| compound | case | theory | remark | E$_{vac}$ − E$_{F}$ [eV] |
|---|---|---|---|---|
| WReSeS3 | 2D form, uniaxial strain of -1% parallel to the shortest primitive vector | PBEsol | doubtful | 4.2 |
| PSb$_{5}$ | two-dimensional crystal | PBEsol | doubtful | 3.9 |
| NbTe$_{4}$W | two-dimensional crystal, uniaxially strained in-plane by +2%, normal to a shortest lattice vector | PBEsol | - | 5.0 |
| S$_{3}$SeTiW | two-dimensional crystal | HSE06 | doubtful | 6.1 |
| GeSeTe | sheet, +0.5% biaxial strain in its plane | PBEsol+SOC | doubtful | 5.2 |
| MoReS$_{4}$ | two-dimensional crystal, +1.5% in-plane biaxial strain | PBEsol | - | 4.5 |